At the r2SCAN+rVV10 level, polar orthorhombic (Pca21) ZrO2 with Ba on 3.12% of the cation sites and compensating vacancies on 1.56% of the O sites ((111) film at -3% biaxial strain, one quasi-random Zr31BaO63 cell, single domain, axis 1 the long one and 3 along the polarization as counted from fluorite) (remark: not checked against measurements) shows an elastic constant C44 of 88 GPa, an elastic constant C55 of 96 GPa and an elastic constant C66 of 124 GPa.
At the r2SCAN+rVV10 level, Hf0.5Zr0.5O2 (polar orthorhombic Pca2₁) doped with Be on 9.38% of the cation sublattice and charge-balanced by vacancies on 4.69% of O sites (fully relaxed (zero stress), one Zr15Hf14Be3O61 SQS realization, single ferroelectric domain, Voigt axes 1 ∥ long lattice vector and 3 ∥ P counted from fluorite) (remark: not checked against measurements) shows an elastic constant C44 of 73 GPa, an elastic constant C55 of 77 GPa and an elastic constant C66 of 95 GPa.
According to PBEsol, polar orthorhombic (Pca21) ZrO2 with C on 6.25% of the cation sites (stress-free, one quasi-random Zr30C2O64 cell, single domain, axis 1 the long one and 3 along the polarization as counted from fluorite) (remark: not checked against measurements) has an elastic constant C44 of 69 GPa, an elastic constant C55 of 69 GPa and an elastic constant C66 of 97 GPa.
At the r2SCAN level, ZrO2 (polar orthorhombic Pca2₁) doped with Mg on 3.12% of the cation sublattice and charge-balanced by vacancies on 1.56% of O sites (single-domain (111) epitaxial film at -1% in-plane biaxial strain, single Zr31MgO63 SQS, 1 ∥ long axis, 3 ∥ polarization defined relative to the fluorite phase) (remark: not checked against measurements) shows an elastic constant C44 of 82 GPa, an elastic constant C55 of 79 GPa and an elastic constant C66 of 115 GPa.
At the PBEsol level, polar orthorhombic (Pca21) ZrO2 with Nb on 12.5% of the cation sites and compensating vacancies on 3.12% of the cation sites (stress-free, one quasi-random Zr27Nb4O64 cell, single domain, axis 1 the long one and 3 along the polarization as counted from fluorite) (remark: not checked against measurements) shows an elastic constant C44 of 67 GPa, an elastic constant C55 of 75 GPa and an elastic constant C66 of 110 GPa.
According to HSE06, Hf0.5Zr0.5O2 (polar orthorhombic Pca2₁) doped with Lu on 6.25% of the cation sublattice and charge-balanced by vacancies on 1.56% of O sites (fully relaxed (zero stress), one Hf15Zr15Lu2O63 SQS realization, single ferroelectric domain, Voigt axes 1 ∥ long lattice vector and 3 ∥ P counted from fluorite) (remark: not checked against measurements) has an elastic constant C44 of 88 GPa, an elastic constant C55 of 78 GPa and an elastic constant C66 of 115 GPa.
According to r2SCAN, ZrO2 (polar orthorhombic Pca2₁) doped with La on 12.5% of the cation sublattice and charge-balanced by vacancies on 3.12% of O sites (single-domain (001) epitaxial film at +2% in-plane biaxial strain, single Zr28La4O62 SQS, 1 ∥ long axis, 3 ∥ polarization defined relative to the fluorite phase) (remark: not checked against measurements; the polar phase is strongly distorted) has an elastic constant C44 of 56 GPa, an elastic constant C55 of 28 GPa and an elastic constant C66 of 50 GPa.
According to r2SCAN+rVV10, HfO2 (polar orthorhombic Pca2₁) doped with In on 6.25% of the cation sublattice and charge-balanced by vacancies on 1.56% of O sites (fully relaxed (zero stress), one Hf30In2O63 SQS realization, single ferroelectric domain, Voigt axes 1 ∥ long lattice vector and 3 ∥ P counted from fluorite) (remark: not checked against measurements) has an elastic constant C44 of 92 GPa, an elastic constant C55 of 89 GPa and an elastic constant C66 of 125 GPa.
At the PBEsol level, polar o-HfO2 with 75% of the cations replaced by Zr (fully relaxed (zero stress), one Zr24Hf8O64 SQS realization, single ferroelectric domain, Voigt axes 1 ∥ long lattice vector and 3 ∥ P counted from fluorite) (remark: not checked against measurements) shows an elastic constant C44 of 84 GPa, an elastic constant C55 of 87 GPa and an elastic constant C66 of 125 GPa.
At the PBEsol level, polar orthorhombic (Pca21) HfO2 with Ce on 12.5% of the cation sites, with the dopants filling adjacent cation planes in turn, normal to the polar phase's a axis (stress-free, Hf28Ce4O64 cell, single domain, axis 1 the long one and 3 along the polarization as counted from fluorite) (remark: not checked against measurements) shows an elastic constant C44 of 86 GPa, an elastic constant C55 of 83 GPa and an elastic constant C66 of 119 GPa.
At the r2SCAN+rVV10 level, polar orthorhombic (Pca21) HfO2 with La on 6.25% of the cation sites and Mo on 3.12% of the cation sites (fully relaxed (zero stress), one Hf29La2MoO64 SQS realization, single ferroelectric domain, Voigt axes 1 ∥ long lattice vector and 3 ∥ P counted from fluorite) (remark: not checked against measurements) shows an elastic constant C44 of 91 GPa, an elastic constant C55 of 85 GPa and an elastic constant C66 of 123 GPa.
According to r2SCAN, polar orthorhombic (Pca21) ZrO2 with Y on 6.25% of the cation sites and Nb on 6.25% of the cation sites ((001) film at -2% biaxial strain, one quasi-random Zr28Y2Nb2O64 cell, single domain, axis 1 the long one and 3 along the polarization as counted from fluorite) (remark: not checked against measurements) has an elastic constant C44 of 86 GPa, an elastic constant C55 of 93 GPa and an elastic constant C66 of 138 GPa.
At the PBEsol level, polar orthorhombic (Pca21) ZrO2 with Sc on 6.25% of the cation sites and compensating vacancies on 1.56% of the O sites ((001) film at -3% biaxial strain, one quasi-random Zr30Sc2O63 cell, single domain, axis 1 the long one and 3 along the polarization as counted from fluorite) (remark: not checked against measurements) shows an elastic constant C44 of 77 GPa, an elastic constant C55 of 91 GPa and an elastic constant C66 of 132 GPa.
At the HSE06 level, polar orthorhombic (Pca21) HfO2 with uncompensated vacancies on 6.25% of the O sites (stress-free, Hf32O60 cell, single domain, axis 1 the long one and 3 along the polarization as counted from fluorite) (remark: not checked against measurements) shows an elastic constant C44 of 98 GPa, an elastic constant C55 of 91 GPa and an elastic constant C66 of 134 GPa.
At the LDA level, polar orthorhombic (Pca21) ZrO2 with C on 3.12% of the cation sites (stress-free, one quasi-random Zr31CO64 cell, single domain, axis 1 the long one and 3 along the polarization as counted from fluorite) (remark: not checked against measurements) shows an elastic constant C44 of 79 GPa, an elastic constant C55 of 85 GPa and an elastic constant C66 of 117 GPa.
At the r2SCAN level, HfO2 (polar orthorhombic Pca2₁) doped with B on 6.25% of the cation sublattice and charge-balanced by vacancies on 1.56% of O sites (fully relaxed (zero stress), one Hf30B2O63 SQS realization, single ferroelectric domain, Voigt axes 1 ∥ long lattice vector and 3 ∥ P counted from fluorite) (remark: not checked against measurements) shows an elastic constant C44 of 82 GPa, an elastic constant C55 of 67 GPa and an elastic constant C66 of 110 GPa.
According to r2SCAN, orthorhombic Pca2₁ Hf0.5Zr0.5O2 (single-domain (001) epitaxial film at -2% in-plane biaxial strain, single Hf16Zr16O64 SQS, 1 ∥ long axis, 3 ∥ polarization defined relative to the fluorite phase) (remark: not checked against measurements) has an elastic constant C44 of 96 GPa, an elastic constant C55 of 103 GPa and an elastic constant C66 of 150 GPa.
According to r2SCAN, polar orthorhombic (Pca21) Hf0.5Zr0.5O2 with Gd on 6.25% of the cation sites and compensating vacancies on 1.56% of the O sites ((111) film at -2% biaxial strain, one quasi-random Hf15Zr15Gd2O63 cell, single domain, axis 1 the long one and 3 along the polarization as counted from fluorite) (remark: not checked against measurements) has an elastic constant C44 of 86 GPa, an elastic constant C55 of 81 GPa and an elastic constant C66 of 119 GPa.
According to LDA, polar orthorhombic (Pca21) Hf0.5Zr0.5O2 with Sc on 6.25% of the cation sites and compensating vacancies on 1.56% of the O sites ((001) film at +1% biaxial strain, one quasi-random Hf15Zr15Sc2O63 cell, single domain, axis 1 the long one and 3 along the polarization as counted from fluorite) (remark: not checked against measurements) has an elastic constant C44 of 83 GPa, an elastic constant C55 of 84 GPa and an elastic constant C66 of 116 GPa.
According to LDA, polar o-ZrO2 with 18.8% of the cations replaced by Sn (fully relaxed (zero stress), one Zr26Sn6O64 SQS realization, single ferroelectric domain, Voigt axes 1 ∥ long lattice vector and 3 ∥ P counted from fluorite) (remark: not checked against measurements) has an elastic constant C44 of 84 GPa, an elastic constant C55 of 74 GPa and an elastic constant C66 of 120 GPa.
At the PBEsol level, polar orthorhombic (Pca21) ZrO2 with Sr on 3.12% of the cation sites and Mo on 3.12% of the cation sites (fully relaxed (zero stress), one Zr30SrMoO64 SQS realization, single ferroelectric domain, Voigt axes 1 ∥ long lattice vector and 3 ∥ P counted from fluorite) (remark: not checked against measurements) shows an elastic constant C44 of 77 GPa, an elastic constant C55 of 75 GPa and an elastic constant C66 of 111 GPa.
According to r2SCAN, polar o-ZrO2 with 6.25% of the cations replaced by Ce (single-domain (111) epitaxial film at +3% in-plane biaxial strain, single Zr30Ce2O64 SQS, 1 ∥ long axis, 3 ∥ polarization defined relative to the fluorite phase) (remark: not checked against measurements; the polar phase is strongly distorted) has an elastic constant C44 of 64 GPa, an elastic constant C55 of 1 GPa and an elastic constant C66 of 57 GPa.
At the r2SCAN+rVV10 level, polar orthorhombic (Pca21) HfO2 with Ti on 6.25% of the cation sites ((001) film at -2% biaxial strain, one quasi-random Hf30Ti2O64 cell, single domain, axis 1 the long one and 3 along the polarization as counted from fluorite) (remark: not checked against measurements) shows an elastic constant C44 of 101 GPa, an elastic constant C55 of 109 GPa and an elastic constant C66 of 159 GPa.
At the HSE06 level, Hf0.75Zr0.25O2 (polar orthorhombic Pca2₁) doped with Sr on 3.12% of the cation sublattice and charge-balanced by vacancies on 1.56% of O sites (fully relaxed (zero stress), one Hf23Zr8SrO63 SQS realization, single ferroelectric domain, Voigt axes 1 ∥ long lattice vector and 3 ∥ P counted from fluorite) (remark: not checked against measurements) shows an elastic constant C44 of 92 GPa, an elastic constant C55 of 81 GPa and an elastic constant C66 of 119 GPa.